Simulation summary

According to PBEsol, a thin film exposing the (010) face of TaW2Mo intermetallic (about 11 Å thick (on the ordered crystal's own axes), with Ru for the outermost Mo) has a nearest-neighbor distance averaged over all atoms of 2.688 Å, a vertical height h between the lowest and highest atoms of 9.010 Å and a distance from a substituted site to the nearest host atom in the film of 2.591 Å.
According to r2SCAN, a (11-20)-oriented surface of LaNiGe (lanthanum nickel germanide) [No. 194] (6.2 Å film) has a nearest-neighbor distance averaged over all atoms of 2.572 Å, a slab thickness d between the centres of the outermost atoms of 4.174 Å and a smallest interatomic separation of 2.305 Å.
According to r2SCAN, a (100)-oriented surface of Mg4PtCu intermetallic [No. 97] (12.8 Å film) has a nearest-neighbor distance averaged over all atoms of 2.657 Å, a slab thickness d between the centres of the outermost atoms of 11.59 Å and a smallest interatomic separation of 2.605 Å.
According to r2SCAN, the (100) surface of Y5SnSe4 [I4/m] (13.7 Å film) has a nearest-neighbor distance averaged over all atoms of 2.838 Å, a slab thickness d between the centres of the outermost atoms of 13.09 Å and a smallest interatomic separation of 2.727 Å.
According to r2SCAN, a (110)-oriented surface of Ti3Ru2Pt intermetallic [No. 123] (6.6 Å film) has a nearest-neighbor distance averaged over all atoms of 2.581 Å, a slab thickness d between the centres of the outermost atoms of 4.541 Å and a smallest interatomic separation of 2.470 Å.
At the r2SCAN level, the (010) surface of Ti3Mo5 [C2/m] (4.5 Å film) shows a nearest-neighbor distance averaged over all atoms of 2.583 Å, a slab thickness d between the centres of the outermost atoms of 2.284 Å and a smallest interatomic separation of 2.519 Å.
According to PBEsol, the (001) surface of CaGeO3 perovskite [Pnma] (5.3 Å film) has a nearest-neighbor distance averaged over all atoms of 1.908 Å, a slab thickness d between the centres of the outermost atoms of 4.446 Å and a smallest interatomic separation of 1.757 Å.
According to r2SCAN, a (100)-oriented surface of SrAg2SbAs [No. 129] (11.5 Å film) has a nearest-neighbor distance averaged over all atoms of 2.833 Å, a slab thickness d between the centres of the outermost atoms of 9.803 Å and a smallest interatomic separation of 2.614 Å.
According to r2SCAN, a (11-20)-oriented surface of InAlTe2 (indium aluminum telluride) [No. 160] (6.1 Å film) has a nearest-neighbor distance averaged over all atoms of 2.765 Å, a slab thickness d between the centres of the outermost atoms of 4.976 Å and a smallest interatomic separation of 2.586 Å.
At the PBEsol level, the (110) surface of MnGe4Se5 [I4] (12.3 Å film) shows a nearest-neighbor distance averaged over all atoms of 2.586 Å, a slab thickness d between the centres of the outermost atoms of 10.80 Å and a smallest interatomic separation of 2.524 Å.
According to r2SCAN, a (010)-oriented surface of Zr2Ti3Ge4 (zirconium titanium germanide) [No. 14] (3.4 Å film) has a nearest-neighbor distance averaged over all atoms of 2.596 Å, a slab thickness d between the centres of the outermost atoms of 2.159 Å and a smallest interatomic separation of 2.540 Å.
At the r2SCAN level, the (010) surface of ScAgF4 [P21/c] (12.9 Å film) shows a nearest-neighbor distance averaged over all atoms of 2.033 Å, a slab thickness d between the centres of the outermost atoms of 12.09 Å and a smallest interatomic separation of 1.912 Å.